Simulation summary

At the r2SCAN+rVV10 level, a SrBiO3 (011)/TbVO4 (110) junction shows a work per unit area to separate the interface into two free surfaces of 1.05 J m-2, a minimum distance across the interface d_min of 2.27 Å and an interface dipole (ID) of -2.12 eV.

According to r2SCAN, HfInTe in P4/nmm has a formation energy of -0.5 eV per atom.

According to r2SCAN+rVV10 with HSE06 band edges, a Ni3Sn4 (001) contact on NaCl (100), fit 2 (remark: this method failed a lab check: a barrier's change between two metals on one substrate) has a Schottky barrier to the conduction band of 2.53 eV and a Schottky barrier to the valence band of 4.16 eV.

According to r2SCAN+rVV10, an AuZn (100)/SrO (100) junction has a minimum distance across the interface d_min of 2.06 Å and an interface dipole (ID) of 3.45 eV.

At the r2SCAN+rVV10 with HSE06 band edges level, SrO (100) on an AgTcO4 (001) substrate shows a valence band step from AgTcO4 to SrO of 0.765 eV and a conduction band step from AgTcO4 to SrO of 3.02 eV.

According to r2SCAN+rVV10, an Al (110)/SiGe (110) junction (remark: this method failed a lab check: work of separation) has a work per unit area to separate the interface into two free surfaces of 1.81 J m-2.

According to r2SCAN+rVV10, an ε-GaSe (0001)/SiO2 (101) (P4_12_12) junction has a minimum distance across the interface d_min of 2.50 Å and an interface dipole (ID) of -2.61 eV.

According to r2SCAN+rVV10, Cmc21 Mg2PN3(100) on I-42d AgAlTe2(110) has a work per unit area to separate the interface into two free surfaces of 0.722 J m-2, a minimum distance across the interface d_min of 1.85 Å and an interface dipole (ID) of -1.59 eV.

At the r2SCAN+rVV10 level, a RbHoSe2 (0001)/RbLuSe2 (0001) junction, fit 2 shows a work per unit area to separate the interface into two free surfaces of 1.23 J m-2, a minimum distance across the interface d_min of 3.38 Å and an interface dipole (ID) of 0.0129 eV.

At the r2SCAN+rVV10 with HSE06 band edges level, BaS (100) on a hexagonal GaN (10-10) substrate shows a valence band step from GaN to BaS of 0.0462 eV and a conduction band step from GaN to BaS of -0.0881 eV.

At the a dielectric-dependent hybrid+SOC level, CaSnO3/AgNbO3 on SrTiO3(001) (remark: this method failed a lab check: barrier for electrons) shows a conduction band step from CaSnO3 to AgNbO3 of -1.36 eV.

According to DD-r2SCANH with spin-orbit coupling, ZnNa2SiS4 in I-4 has a calculated energy band gap of 5.4 eV.

According to r2SCAN+rVV10, a NaI (110)/HfGeTe4 (010) junction has a work per unit area to separate the interface into two free surfaces of 0.161 J m-2, a minimum distance across the interface d_min of 3.14 Å and an interface dipole (ID) of -0.0745 eV.

At the r2SCAN+rVV10 with HSE06 band edges level, a body-centered cubic W (110) contact on LaTaO4 (100) (remark: this method failed a lab check: a barrier's change between two metals on one substrate) shows a Schottky barrier to the conduction band of 0.516 eV and a Schottky barrier to the valence band of 4.48 eV.

According to r2SCAN+rVV10 with HSE06 band edges, a Rh2P (110) contact on AlN (11-20) (remark: this method failed a lab check: a barrier's change between two metals on one substrate) has a Schottky barrier to the conduction band of 3.18 eV and a Schottky barrier to the valence band of 2.46 eV.

At the HSE06+SOC level, Ge/MgS1−xSex (x = 0.0625) on a (110) GaAs substrate shows a valence band step from MgS0.9375Se0.0625 to Ge of 3.14 eV, a calculated bandgap of Ge of 0.711 eV and a calculated bandgap of MgS0.9375Se0.0625 of 4.33 eV.

According to r2SCAN with HSE06 band edges, Os in contact with InGaAs2 (110) (remark: this method failed a lab check: a barrier's change between two contacts on one III–V crystal; this method failed a lab check: a barrier's change between two nitrides or other such compounds on Si or Ge) has a Schottky barrier to the conduction band of -0.568 eV and a Schottky barrier to the valence band of 1.09 eV.

According to r2SCAN+rVV10 with HSE06 band edges, trigonal La2O3 (01-11) on a Ge (111) substrate, fit 2 has a valence band step from Ge to La2O3 of -3.44 eV and a conduction band step from Ge to La2O3 of 1.17 eV.

According to r2SCAN, Cu with I in solid solution (750 K) has a Gibbs free energy of grain boundary segregation of -1.24 eV, a strongest segregation energy of -1.49 eV and a change in crystal volume due to one solute atom of 16.4 Å³.

According to r2SCAN+rVV10 with HSE06 band edges, K2Te (111) on an AgGaS2 (103) substrate has a valence band step from AgGaS2 to K2Te of 0.692 eV and a conduction band step from AgGaS2 to K2Te of 1.20 eV.

According to r2SCAN+rVV10 with HSE06 band edges, P42/nmc Zn3P2(100) on P63/m Si3N4(10-10) has a valence band step from Si3N4 to Zn3P2 of 1.43 eV and a conduction band step from Si3N4 to Zn3P2 of -3.19 eV.

According to r2SCAN, VAl2O4 in P4_122 has a net magnetic moment μ of 0.0 μB/atom.

At the r2SCAN+rVV10 level, LiTaO3 (10−10) (lithium niobate structure) with a Pt (111) overlayer shows an equilibrium interfacial distance d_0 of 1.98 Å.

According to r2SCAN+rVV10, Cd4Pb3Te5F4 in P-4m2 has a formation energy of -1.2 eV per atom.